At the HISS level, ordered Ga₀.₆Al₀.₄P (100) [C2, No. 5] (d_slab = 12.9 Å) shows an electron affinity of 3.32 eV.
At the HSE06 level, Br_I in a sheet of CaITeTl (site fraction 1/9) (remark: doubtful) shows an electron affinity of 3.43 eV.